Formula  System  Functional  Remark  Result
a-InGaZnO4  reaction Ga-O + NH3 → Ga-NH2 + H-O of one molecule with one Ga-O bond, at the barrier top, for a typical 1.84 Å bond whose attacked Ga has 4 O neighbours and whose leaving O has 2 Ga and 1 Zn neighbours at 118° and 122° to the bond  r2SCAN+rVV10  a learned potential made the glass; other bonds change too; the attacked bond doesn't fully break  Ga–O distance for the scissile bond (attacked to departing atom) 1.94 Å; r(Ga_attacked–N_molecule) 2.31 Å; distance between the N of the molecule and the transferred H 1.80 Å; O(leaving)–H(transferred) distance 1.01 Å
amorphous Ga2O3  reaction Ga-O + HF → Ga-F + H-O of one molecule with one Ga-O bond, at one 1.84 Å bond picked for a low transition state, with the attacked Ga bonded to 4 O, and the leaving O to 3 Ga at angles of 94° and 118° to the bond, with the molecule beside it, before it reacts  r2SCAN+rVV10  a learned potential made the glass  Ga–O distance for the scissile bond (attacked to departing atom) 1.87 Å; r(Ga_attacked–F_molecule) 3.17 Å; distance between the F of the molecule and the transferred H 1.02 Å; O(leaving)–H(transferred) distance 1.40 Å